DFT results

MACE-MPA-0 (machine-learned potential) gives Th2SiGeSe2 (Immm) (remark: doubtful: the cell and its end members may not have kept one structure) an energy of mixing from ThSiSe and ThGeSe in the I4/mmm structure of -0.181 meV/atom.